Computed values

| Crystal | Space group | System | Method | Remark | Result |
|---|---|---|---|---|---|
| C4H9N7 | P21/m, #11 | at 4 GPa | EV93 | - | calculated band gap 4.89 eV |
| Ge2ZrF8 | C2/m, #12 | uniaxial [010] strain of +0.5% | r²SCAN+rVV10 | doubtful: differences from other cells or methods may come from unequal k-meshes, smearings or other settings | me* 1.79 m0 |